harmonic transition-state theory on r2SCAN+rVV10//rev-vdW-DF2 run on bond-breaking step that turns adsorbed CH3OH into adsorbed CH3O plus hydrogen adatom on Al/Ru-terminated RuAl(110) (remark: the same calculation in rev-vdW-DF2 missed its lab check on barriers; the slab's lower magnetic state isn't used) finished: decadic logarithm of the forward rate coefficient in s⁻¹ at 200 °C = 8.8, decadic logarithm of the forward rate coefficient in s⁻¹ at 300 °C = 9.6, decadic logarithm of the forward rate coefficient in s⁻¹ at 400 °C = 10.2, base-10 logarithm of the per-site reverse rate constant in s⁻¹ at 300 °C and unit coverages = -0.2, log10 γ at 300 °C, γ = reaction probability per gas-surface collision = -0.2
harmonic transition-state theory on optB88-vdW//rev-vdW-DF2 run on reaction ZrCpCl3* → ZrCpCl2* + Cl* on Al-terminated D023-ZrAl3(110) (remark: the same calculation in rev-vdW-DF2 missed its lab check on barriers) finished: decadic logarithm of the forward rate coefficient in s⁻¹ at 200 °C = 11.5, decadic logarithm of the forward rate coefficient in s⁻¹ at 300 °C = 11.7, decadic logarithm of the forward rate coefficient in s⁻¹ at 400 °C = 11.9, base-10 logarithm of the per-site reverse rate constant in s⁻¹ at 300 °C and unit coverages = 7.4, log10 γ at 300 °C, γ = reaction probability per gas-surface collision = 0.0
harmonic transition-state theory on r2SCAN+rVV10//rev-vdW-DF2 run on the reaction AlH2* + CuI* → AlH2I* + Cu* on Al/Cu-terminated θ-CuAl2(101) (remark: the same calculation in rev-vdW-DF2 missed its lab check on barriers) finished: log10 of the forward reaction rate per site in s⁻¹ at unit coverages and 200 °C = 7.7, log10 of the forward reaction rate per site in s⁻¹ at unit coverages and 300 °C = 8.4, log10 of the forward reaction rate per site in s⁻¹ at unit coverages and 400 °C = 9.0, base-10 logarithm of the per-site reverse rate constant in s⁻¹ at 300 °C and unit coverages = 10.4
harmonic transition-state theory on rev-vdW-DF2 run on CH3CH2OH* dissociation to CH3CHOH* and H* on the Mo(110) surface at a Cp precoverage of 2.3 nm⁻², A = 1.75 nm² (remark: this method missed its lab check on clean surfaces' barriers) finished: decadic logarithm of the forward rate coefficient in s⁻¹ at 200 °C = 5.1, decadic logarithm of the forward rate coefficient in s⁻¹ at 300 °C = 6.3, decadic logarithm of the forward rate coefficient in s⁻¹ at 400 °C = 7.2, base-10 logarithm of the per-site reverse rate constant in s⁻¹ at 300 °C and unit coverages = 1.9